Simulation summary

formula  space group  method  energy of formation [eV per atom]
CrPd9Au2  P4/mmm  r²SCAN  -0.09
Ir2HfAl  P4/mmm  r²SCAN  -1.03
CsBa2UO5  Immm  r²SCAN+U  -3.09
Sc4Pt2Au  R-3m  r²SCAN  -1.03
Cs2Dy2NpS6  C2/m  r²SCAN+rVV10  -2.10
CsNp3O9  P6/mmm  r²SCAN  -3.00
YRh4Al8  I4/mmm  r²SCAN  -0.86
Ba8Au4Zn  C2/m  r²SCAN  -0.48
Ti3Te3S  P21/m  r²SCAN  -1.00
Eu2Re2O7  Ima2  r²SCAN  -2.37
ZrNiRuAl  F-43m  r²SCAN  -0.64
Pb5Zr4TiO15  P1  r²SCAN  -2.67
Ag7Au  Fm-3m  r²SCAN  -0.03
LaIrSnH2  P6_3/mmc  r²SCAN  -0.72
Sc2NH2  P-3m1  r²SCAN  -1.32
SrFe3Cr9O19  P6_3/mmc  r²SCAN+U  -2.30
Sr2Ag5Zn2  P4/mmm  r²SCAN  -0.14
Pd12CuAl3  P4/mmm  r²SCAN  -0.46
Fr3InP2  Ibam  r²SCAN+rVV10  -0.46
CaMg2Ag2Sn2  R-3m  r²SCAN  -0.34
RbHg3F9  P6/mmm  r²SCAN  -1.59
Cs3MoF8  Cmc2_1  r²SCAN+U  -2.94
Mg3Pt2  Immm  r²SCAN  -0.80
Sc3Zn3Al2  Cmcm  r²SCAN  -0.41
Ti2Ta4C3As3  C2/c  r²SCAN  -0.84
CoMn2Ti3(PO4)6  P1  r²SCAN+U  -2.64
SnTa4Se8  P6_3/mmc  r²SCAN  -0.87
Cs3Cu2MnBr9  P-3m1  r²SCAN+U+rVV10  -1.26
CuPtSe4  C2/m  r²SCAN+rVV10  -0.23
Ba2Sr3GaAl5  P-6m2  r²SCAN  -0.31
Tl2HgMnCl6  C2/m  r²SCAN+U+rVV10  -1.19
PdAgAu6  P4/mmm  r²SCAN  -0.08